## tetragonal Y2Au4Zn3In [P-4m2]
r²SCAN results
real relative permittivity (n² − k²) at 633 nm: -12
dielectric loss factor ε″ at 633 nm wavelength: 7.6